Calculated properties

When an In atom (bonded to 6 O; 3.67 Å from the defect) at an O vacancy (charge +2; the missing O was bonded to 3 In and 1 Zn; nearest metals In at 2.1 Å, Zn at 2.2 Å, In at 2.4 Å, In at 2.9 Å and Ga at 3.0 Å) in InGaZnO$_{4}$ in the amorphous state is calculated with HSE06 on r2SCAN geometries (remark: such values missed their lab check, which had only other elements; a learned potential made the glass), the nuclear quadrupole interaction constant C_Q(¹¹⁵In) is 328 MHz.